## a-InGaZnO (In:Ga:Zn = 3:1:1), O atom (neighbours Ga at 1.94 Å (which has 4 O), In at 2.07 Å (5 O), In at 2.24 Å (5 O), In at 2.39 Å (6 O); 2.27 Å from the defect) at an O vacancy holding one H (charge +1; as H on metal; the missing O was bonded to 2 In and 1 Ga; nearest metals Ga at 1.6 Å, In at 2.2 Å, In at 2.6 Å, In at 3.2 Å and In at 3.6 Å)
DFT-r2SCAN results
remark: not checked against measurements; a learned potential made the glass; without the cell's charged background, about 0.2 eV higher per unit of positive charge; with the core hole its sign may differ
initial-state chemical shift of the O 1s binding energy from its mean in the defect-free film: 0.97 eV
initial-state O 1s core-level binding energy shift relative to the same atom in the defect-free structure: 0.54 eV

## a-InGaZnO (In:Ga:Zn = 2:1:2), O atom (bonded to 1 In, 1 Ga and 1 Zn at 1.92 to 2.04 Å), defect-free, quenched sample 2
LAK on r2SCAN geometries results
remark: such values missed their lab check; a learned potential made the glass
¹⁷O NMR quadrupolar coupling parameter C_Q: 2.71 MHz

## AlCl2⁻ + AsH3 channel of dissociative attachment to AlCl2(AsH3) in the gas phase
r2SCAN-D4//ωB97X-D3(BJ) results
remark: not checked against measurements
0 K thermochemical threshold energy: -1.65 eV

## otherwise clean AlAs(110), reaction PH3(g) + CH3* → PH2* + CH4(g) (exchange with a surface group; the molecule's H atom bonds to the surface group's C atom, and the rest of the molecule stays on the surface) at a surface Al atom, a neighbouring As bears H, 1.36 nm² cell
rev-vdW-DF2//r2SCAN+rVV10 results
remark: not checked against measurements
transition-state energy relative to the adsorbed state: 1.06 eV
TS energy vs. separated reactants: 0.10 eV
reverse barrier from the adsorbed products: 0.88 eV

## zinc-blende AlP in F-43m, H on P's site, neutral, H relaxed off the site, like an interstitial beside a vacancy, 1e20 defects/cm³
HSE06 (partly with r2SCAN force constants) + T-matrix and Boltzmann transport results
remark: the same calculation in r2SCAN missed its lab check
κL (300 K, defect mass perturbation only): 81.0 W/m-K
lattice thermal conductivity at 300 K with defect scattering from force-constant changes only: 37.0 W/m-K

## HfO2 with the monoclinic P21/c structure, Nd acceptors on 12.5% of the cation sublattice, O-site vacancies (3.12%) providing charge compensation, stress-free, one quasi-random Hf28Nd4O62 cell
r2SCAN+rVV10 results
remark: not checked against measurements
average ion-clamped dielectric constant ε∞: 4.51

## 4H-SiC (P63mc) with Te on 0.781% of the Si sites (3.8×10²⁰ cm⁻³), periodic array of neutral dopants, site beside 4 C (hexagonal), at the undoped r2SCAN lattice, site symmetry 3m, no spin-orbit coupling
DFT-r2SCAN results
remark: not checked against measurements; another form is close in energy, and other methods may prefer it; one dopant per cell can't show mixed charge states
number of delocalized host-band carriers per dopant atom: 0.00

## non-crystalline SiO2 layer over a non-crystalline InGaZnO4 underlayer, In atom (bonded to 4 O at 1.96 to 2.17 Å; 6.0 Å from the defect's centre; 0.3 Å into the amorphous SiO2 from the interface) at an O vacancy with added N (charge +3; spin moment 2 μB; 0.2 Å into the amorphous InGaZnO4 from the interface) in a stack
HSE06 ΔSCF results
remark: atoms' shifts narrowly missed their lab check; one small model of the interface; the mean of any spin-split line; includes a wider rearrangement of the stack; atoms move off their sites
In 3d BE shift vs. the same atom without the defect: 1.52 eV

## layered hexagonal phase of GaN with a lanthanum cation fraction of 16.7%, constrained to stay flat, clamped to the wurtzite phase's (0001) plane at +2% biaxial strain, one quasi-random Ga40La8N48 cell
r2SCAN+rVV10 results
remark: the same calculation in HSE06 missed its lab check
theoretical bandgap energy (counting any defect levels): 1.4 eV

## the gas-phase reaction GaF3 + H2O → GaF2(OH) + HF
ωB97M-V//PBE0-D3(BJ) results
remark: not checked against measurements
reaction enthalpy at 298 K: 14.6 kJ mol⁻¹
Gibbs free energy change of the reaction at 298 K and 1 bar: 13 kJ mol⁻¹
Gibbs free energy change of the reaction at 500 K and 1 bar: 11 kJ mol⁻¹
Gibbs free energy change of the reaction at 700 K and 1 bar: 9 kJ mol⁻¹

## amorphous SiO2 with 4.1 OH per nm², reaction CH3O3S* + H2 → MeSO3H + H* at a full inhibitor layer of methanesulfonic acid (bound by MeSO3H + OH* → CH3SO3* + H2O; 3.4 per nm²), 1.45 nm² cell
r2SCAN+rVV10 results
remark: one patch of a glass that a learned potential made; the slab has a lower form
Bader charge of the reacting Si atom at the transition state: 3.30 e

## InGaZnO4 (amorphous), In atom (bonded to 5 O; 3.43 Å from the defect) at interstitial H (charge +1; as a hydroxyl; nearest metals Zn at 2.5 Å, Ga at 2.5 Å, In at 2.6 Å, In at 3.4 Å and In at 3.4 Å)
DFT-r2SCAN results
remark: not checked against measurements; a learned potential made the glass; without the cell's charged background, about 0.2 eV higher per unit of positive charge; with the core hole its sign may differ
initial-state chemical shift of the In 1s binding energy from its mean in the defect-free film: -0.18 eV
initial-state In 1s core-level binding energy shift relative to the same atom in the defect-free structure: 0.09 eV

## amorphous phase of Ta2O5, one N2 molecule, at one cell's lowest site, centred 2.46 Å from the nearest atom of the undisturbed glass, closest contact N to O 2.53 Å
r2SCAN on r2SCAN+rVV10 geometries results
remark: not checked against measurements; a learned potential made the glass
binding energy of the dissolved species in the host (free gas as zero, negative if bound): 0.58 eV

## sphalerite-type AlN with Si occupying 12.5% of the cation sublattice and compensating vacancies occupying 4.17% of it, stress-free, one quasi-random Al40Si6N48 cell
HSE06 on r2SCAN+rVV10 geometries results
remark: this method missed its lab check
theoretical bandgap energy (counting any defect levels): 3.0 eV

## bare cubic TaN(100), distorted, surface N atom (bonded to 5 Ta, and to Al of the adsorbate; 0.5 Å below the adsorbate-free surface's top heavy atom) beside intact adsorbed AlMe3, coverage 0.65 per nm²
r2SCAN on r2SCAN+rVV10 geometries results
remark: the thin slab distorts; the surface is metastable, as it has a lower form
Q_Bader of N (ground state): -1.98 e
Bader charge of N with the core hole (hole charge included): -1.59 e

## MIM capacitor with TiN(001) electrodes, amorphous HfO2 and amorphous SiO2 dielectrics and 1.7 added O per nm², O atom (bonded to 2 Hf at 2.09 to 2.31 Å, 1 Ti at 2.19 Å and 1 La at 2.34 Å; bonded to the added La; 2.1 Å into the amorphous HfO2 from the electrode's outer plane) at La on Hf's site (2.9 Å into the amorphous HfO2 from the electrode's outer plane) in a stack
LAK ΔSCF on r2SCAN geometries results
remark: atoms' shifts narrowly missed their lab check; one small model of the interface; includes a wider rearrangement of the stack; the shift's zero is unsure by a few tenths of an eV
O 1s XPS peak shift toward higher binding energy relative to the mean line of defect-free a-HfO2 at 3–5.5 Å from the metal: -0.77 eV